Computed values

Task: estimate the optB88-vdW//rev-vdW-DF2 result for the surface reaction AlH(CH3)2(ads) → Al(CH3)2(ads) + H(ads) on IrAl(110) (Al/Ir termination, Al precoverage 3.9 nm⁻²) (lateral cell area: 1.02 nm²) (remark: the same calculation in rev-vdW-DF2 missed its lab check on clean surfaces' barriers; no saddle was found on the path).
Answer: energy of the highest point on the proposed reaction path with respect to the isolated adsorbed products 1.10 eV and Ea,app along the proposed path (gas-phase reactant as reference) -1.54 eV

Q: What does r2SCAN+rVV10//rev-vdW-DF2 give for the surface reaction Si2H6(ads) + Cl(ads) → SiH3SiH2(ads) + HCl(ads) on Ir(111) bearing 7.8 preadsorbed Cl per nm² (lateral cell area: 1.03 nm²) (remark: the same calculation in rev-vdW-DF2 missed its lab check on clean surfaces' barriers; a bond is so stretched that an adsorbate may be little more than its pieces; the layer rearranges into a higher form than its reference, and a lower one may exist; the search may have missed a lower arrangement of the layer; no saddle was found on the path)?
A: The energy of the highest point on the proposed reaction path with respect to the isolated adsorbed products is 1.47 eV.

Task: estimate the rev-vdW-DF2 result for H loss from Si2H6* to give SiH3SiH2* and H* on the Si-terminated (10-12) facet of NbSi2 already carrying 5.2 I adatoms per nm² (lateral cell area: 1.53 nm²) (remark: this method missed its lab check on clean surfaces' barriers; the layer rearranges into a higher form than its reference, and a lower one may exist; no saddle, as the path falls straight to the products; the top lies below the separated reactants or products).
Answer: energy of the highest point on the proposed reaction path with respect to the isolated adsorbed products 0.62 eV

Q: What does rev-vdW-DF2 give for the splitting of surface-bound O3 into surface-bound O2 and one oxygen adatom on rhodium (211) precovered with methylcyclopentadienyl at an areal density of 1.7 nm⁻² (lateral cell area: 1.78 nm²) (remark: this method missed its lab check on clean surfaces' barriers; the layer rearranges into a lower form than its reference; it may split as it lands; the layer has a lower arrangement that the search missed; no saddle was found on the path)?
A: The energy of the highest point on the proposed reaction path with respect to the isolated adsorbed products is 2.81 eV.

Q: What does r2SCAN+rVV10//rev-vdW-DF2 give for the reaction H2O2* → 2 OH* on Mo(110) precovered with 2.3 (EtCp) per nm² (1.75 nm² cell) (remark: the same calculation in rev-vdW-DF2 missed its lab check on clean surfaces' barriers; no saddle, as the path falls straight to the products; the top lies below the separated reactants or products)?
A: The energy of the highest point on the proposed reaction path with respect to the isolated adsorbed products is 5.68 eV.